Computed values

Crystal, Space group, Case, Theory, Remark, eQV_zz/h at the ¹⁷O nucleus [MHz], Site spin magnetisation (Voronoi-cell integration) [electrons]
quartz (SiO2), #154, "Hf_{Si}-H_{i} associate, charge 0, spin 1/2, about C1 symmetry, nucleus: O with 2 Si at 1.61 to 1.62 Å, 2.33 Å from the atom with the most spin, mean of 2 alike", r2SCAN on HSE06 geometries, this charge is never the stable one, -5.09, 0.028